Computed values

thermal (plasma-free) ALD of Mo on Mo(110), MoCl5 + B2H6 chemistry, doses: 10 Pa for 2 s then 100 Pa for 10 s, with 5 s purges | a mean-field microkinetic model on RPBE//rev-vdW-DF2 (worse than guessing on published processes) (remark: this model missed its lab check; no growth of Mo; that may be false, as this functional puts deposition too far uphill) | net Mo GPC at 100 °C: 0.00 atoms/nm² | net Mo GPC at 200 °C: 0.055 atoms/nm²